When an Re atom occupying an Zr site in amorphous Ru₅₀Zr₅₀ (site-averaged) is calculated with r2SCAN (remark: not checked against measurements; a learned potential made the glass; only 1 site gave a value; sites were chosen for an easy hop of the host's atom), the binding energy to a neighboring Zr vacancy (positive = attractive) is -0.08 eV and the jump barrier into an adjacent zirconium vacancy is 0.81 eV.